DFT results

* cubic diamond (C), O-Ge pair (O_C–Ge_C), charge -1, spin 1/2, about C1 symmetry, nucleus: C with 3 C at 1.47 to 1.55 Å and 1 Ge at 2.24 Å, 2.94 Å from the atom with the most spin: PBEsol on HSE06 geometries ¹³C Fermi contact term a 39.9 MHz, anisotropic ¹³C HFC A_aniso (A∥ = A_iso + 2A_aniso) 7.37 MHz, Voronoi atomic spin population ρ 0.064 electrons
* 4H-SiC (#186), substitutional Ir on the Si site (Ir_Si), 4H polytype, charge -1, spin 1, on the hexagonal site of Si, about Cs symmetry, nucleus: C with 3 Si at 1.84 to 1.85 Å and 1 Ir at 2.04 Å, 2.04 Å from the atom with the most spin: PBEsol on HSE06 geometries (remark: the ground state is unsure) ¹³C Fermi contact term a 2.40 MHz, anisotropic ¹³C HFC A_aniso (A∥ = A_iso + 2A_aniso) 5.38 MHz, Voronoi atomic spin population ρ 0.160 electrons